Computed values

cubic BN, Cr atom occupying a B lattice site, charge -1, spin 2, about Cs symmetry, nucleus: B with 4 N at 1.50 to 1.59 Å, 2.59 Å from the atom with the most spin
functional: HSE06
remark: in a test radical the isotropic part was over 25% off the all-electron value
¹¹B isotropic HFCC: 2.32 MHz
¹¹B anisotropic hyperfine constant b (A∥ = a + 2b): 1.26 MHz